We ran HSE06 on the (11-20) surface of Mg2Cd3STe4 (R3m) (8.9 Å film) and found that its computed lowest direct band-gap energy E_dir is 2.587 eV.
When V_Pd^{×} in Yb-Pd-In compound Yb2Pd2In (P4/mbm) (40-atom simulation cell) is calculated with PBEsol (remark: doubtful: the average over energy may be far from the value at the Fermi level itself, and can even change the other way), the density of electronic states g(E) within roughly 0.4 eV on either side of the Fermi level is 5.139 states/eV per atom.
We ran BLYP on a neutral Ge-on-In antisite (site 2 of 2) in In2SnGeTe4 (P2/m) (32-atom cell, from the pure elements) (remark: doubtful: it includes the strain energy of another functional's geometry) and found that its formation enthalpy is 0.3 eV.
We ran SevenNet-0 (machine-learned potential) on Cs2Ru4As3P (Amm2) and found that its formation energy per atom is -0.5 eV/atom.
When Sr2SO5 (C2) is calculated with DSH, the computed Eg is 4.9 eV.
When La2PtAl6Si4 (lanthanum platinum aluminum silicide) (R-3m) is calculated with r2SCAN, the V/N is 21 Å3/atom.
We ran r2SCAN on a (100)-oriented surface of Y3Ge2 (yttrium germanide) (P4/mbm) (11.3 Å thick) and found that its electron work function is 3.1 eV.
We ran r2SCAN on the Ti-Al compound TiAl5 (C2/m) and found that its density of electronic states g(E) within roughly 0.4 eV on either side of the Fermi level is 0.582 states/eV per atom.
We ran HSE06 on a neutral Zr vacancy (site 4 of 4) in HfZr4Nb2N7 (Cm) (42-atom cell) and found that its density of electronic states g(E) within roughly 0.4 eV on either side of the Fermi level is 0.272 states/eV per atom.
When a (001)-oriented surface of In2BiTe (indium bismuth telluride) (Cmcm) (6.1 Å thick) is calculated with HSE06, the computed Eg is 0.0 eV.
When Ca substituting for Ta in AlB2-type TaB2 (P6/mmm) (1 in 24) is calculated with PBEsol, the density of electronic states g(E) within roughly 0.4 eV on either side of the Fermi level is 0.289 states/eV per atom.
We ran HSE03 on V_Ag^{×} (8-fold site) in Sr-Pd-Ag compound Sr7Pd2Ag2 (Imm2) (33-atom simulation cell) and found that its density of electronic states g(E) within roughly 0.4 eV on either side of the Fermi level is 0.551 states/eV per atom.
We ran r2SCAN on the Ba-Zn-In compound Ba4Zn2In (R-3m) and found that its formation energy per atom is -0.2 eV/atom.
We ran HSE06 on an isolated sheet of InSbTe2 (remark: doubtful) and found that its density of electronic states g(E) within roughly 0.4 eV on either side of the Fermi level is 0.259 states/eV per atom.
When V_B^{×} (site 3 of 3) in chromium diboride (P63/mmc) (B-rich case, periodic cell with 48 atoms) is calculated with SevenNet-0 (machine-learned potential), the formation enthalpy is 1.5 eV.
We ran MS-PBEl on ZrReSe4 (zirconium rhenium selenide) (C2/m) and found that its density of electronic states g(E) within roughly 0.4 eV on either side of the Fermi level is 0.463 states/eV per atom.